Computed values

Within r2SCAN meta-GGA, ZrCuAl (No. 74) (+1.5% uniaxial strain along [010]) is found to have a largest Cu–ligand distance in the first coordination shell of 2.579 Å and an average transverse strain of -0.300 %. Within r2SCAN+D3(BJ), CuBi (No. 51) (-1% biaxial strain in the (001) plane) is found to have a largest Cu–ligand distance in the first coordination shell of 3.188 Å and a lattice strain Δd/d<sub>0</sub> of the (001) planes of 0.741 %. ScCu<sub>3</sub>O<sub>6</sub> (No. 65) (-0.5% uniaxial strain along [010]) was studied in r2SCAN meta-GGA, where its largest Cu–ligand distance in the first coordination shell equals 2.004 Å and its average transverse strain equals 0.153 %. Ca<sub>2</sub>Au<sub>2</sub>Cu<sub>3</sub> (No. 12) (-2.4% uniaxial strain along [001]) was studied in r2SCAN meta-GGA, where its largest Cu–ligand distance in the first coordination shell equals 3.238 Å and its average transverse strain equals 0.818 %. Within r2SCAN meta-GGA, Cu<sub>3</sub>PSe<sub>4</sub> (No. 31) (-2% biaxial strain in the (001) plane) is found to have a largest Cu–ligand distance in the first coordination shell of 2.406 Å and a lattice strain Δd/d<sub>0</sub> of the (001) planes of 1.201 %. Within r2SCAN meta-GGA, PdNiCuSn (No. 47) is found to have a largest Cu–ligand distance in the first coordination shell of 2.747 Å. SrCuO<sub>2</sub> (No. 63) (at 20 GPa) was studied in r2SCAN meta-GGA, where its largest Cu–ligand distance in the first coordination shell equals 1.907 Å and its volumetric strain equals -14.69 %. Ru<sub>2</sub>AgCu<sub>3</sub> (No. 38) (+1.5% uniaxial strain along [001]) was studied in r2SCAN meta-GGA, where its largest Cu–ligand distance in the first coordination shell equals 2.941 Å and its average transverse strain equals -0.489 %. Within DFT (PBEsol), Ni<sub>2</sub>AgCu<sub>5</sub> (No. 12) (-1% biaxial strain in the (010) plane) is found to have a largest Cu–ligand distance in the first coordination shell of 2.637 Å and a lattice strain Δd/d<sub>0</sub> of the (010) planes of 1.002 %. BaCu<sub>4</sub>Se<sub>3</sub> (No. 63) (+3% biaxial strain in the (100) plane) was studied in r2SCAN meta-GGA, where its largest Cu–ligand distance in the first coordination shell equals 3.021 Å and its lattice strain Δd/d<sub>0</sub> of the (100) planes equals -1.935 %. CuPtNi<sub>2</sub>Al<sub>2</sub> (No. 38) (-1.6% uniaxial strain along [001]) was studied in r2SCAN meta-GGA, where its largest Cu–ligand distance in the first coordination shell equals 2.645 Å and its average transverse strain equals 0.617 %. lapieite (CuNiSbS<sub>3</sub>) (-1% biaxial strain in the (001) plane) was studied in r2SCAN meta-GGA, where its largest Cu–ligand distance in the first coordination shell equals 2.276 Å and its lattice strain Δd/d<sub>0</sub> of the (001) planes equals 0.799 %. Within DFT (PBEsol), CoNiAgCu (Pmm2) (-1% uniaxial strain along [001]) is found to have a largest Cu–ligand distance in the first coordination shell of 2.594 Å and an average transverse strain of 0.362 %. Within r2SCAN meta-GGA, Sr<sub>2</sub>CuF<sub>6</sub> (No. 64) is found to have a largest Cu–ligand distance in the first coordination shell of 1.893 Å. Pd<sub>2</sub>Cu<sub>13</sub> (No. 2) (+1.5% biaxial strain in the (001) plane) was studied in r2SCAN meta-GGA, where its largest Cu–ligand distance in the first coordination shell equals 2.760 Å and its lattice strain Δd/d<sub>0</sub> of the (001) planes equals -1.813 %. Within r2SCAN meta-GGA, CoNiCu<sub>3</sub> (No. 44) is found to have a largest Cu–ligand distance in the first coordination shell of 2.548 Å. Within DFT (PBEsol), Ni<sub>2</sub>CuSe<sub>6</sub> (No. 12) (-2% uniaxial strain along [010]) is found to have a largest Cu–ligand distance in the first coordination shell of 2.535 Å and an average transverse strain of 0.785 %. Cu2HgSnSe2S2 (Fmm2) (+0.8% biaxial strain in the (001) plane) was studied in r2SCAN meta-GGA, where its largest Cu–ligand distance in the first coordination shell equals 2.437 Å and its lattice strain Δd/d<sub>0</sub> of the (001) planes equals -1.062 %. NiAgCu6 (P2/m) (at 5 GPa) was studied in r2SCAN meta-GGA, where its largest Cu–ligand distance in the first coordination shell equals 2.648 Å and its volumetric strain equals -2.895 %. Within r2SCAN meta-GGA, Ag3Cu3Pt (Cmcm) (+0.5% biaxial strain in the (100) plane) is found to have a largest Cu–ligand distance in the first coordination shell of 3.099 Å and a lattice strain Δd/d<sub>0</sub> of the (100) planes of -0.560 %. Within r2SCAN meta-GGA, alpha-BaCu<sub>2</sub>Se<sub>2</sub> (+1.2% biaxial strain in the (001) plane) is found to have a largest Cu–ligand distance in the first coordination shell of 2.777 Å and a lattice strain Δd/d<sub>0</sub> of the (001) planes of -0.806 %. Within HSE06 hybrid DFT, CuBS2 (P21) (-0.75% uniaxial strain along [001]) is found to have a largest Cu–ligand distance in the first coordination shell of 2.752 Å and an average transverse strain of 0.091 %. Cu<sub>3</sub>AgZn<sub>2</sub>Si<sub>2</sub>Te<sub>8</sub> (No. 5) (-0.5% biaxial strain in the (010) plane) was studied in r2SCAN meta-GGA, where its largest Cu–ligand distance in the first coordination shell equals 2.575 Å and its lattice strain Δd/d<sub>0</sub> of the (010) planes equals 0.586 %. Hf<sub>2</sub>Ti<sub>2</sub>PdCu (No. 65) was studied in r2SCAN meta-GGA, where its largest Cu–ligand distance in the first coordination shell equals 3.056 Å.